First-principles data

Compound	Space group	Case	experiment	Functional	Result
orthorhombic VTaZr2Ge2	Immm	-	-	PBEsol+DMFT	computed band gap Eg 0.0 eV
orthorhombic ordered SnS0.5SeTe0.5	Imm2	-	-	DFT-r2SCAN	volume 28 Å^3/atom
tetragonal Al2CuCoIr2Ti2	P-4m2	neutral point defect Va_Ir (site 2 of 2), 32-site supercell	-	DFT-r2SCAN	average nearest-neighbor outward relaxation at the defect site -0.044 Å; largest atomic shift in the host crystal 0.055 Å
rhombohedral ordered Zr0.75Ti0.25Te2	R-3m	2D slab, 1L	-	DFT (LDA)	E_vac − EF 5.1 eV
CoAu2AgIn	P3m1	-	-	DFT-PBEsol	magnetization M 0.3 μB/atom
rhombohedral MoScO2	R-3m	-	-	DFT-PBEsol	a-axis lattice constant 3.022 Å; c 18.78 Å; calculated density 5.797 g cm⁻³; nearest-neighbor distance averaged over all atoms 2.037 Å; shortest interatomic distance d_min 2.029 Å
TiB	Cmcm	(100) surface, 9.8 Å film	bulk TiB (Pnma): band gap 0 eV (a metal, no gap)	HSEsol	computed band gap Eg 0.0 eV
rhombohedral AgCa2NaBr6	R3	point defect In_Ca (site 1 of 2), 1 out of 6	-	DFT-r2SCAN	M_tot per cell 1 μB; highest spin magnetic moment among all atomic sites 0.377 μB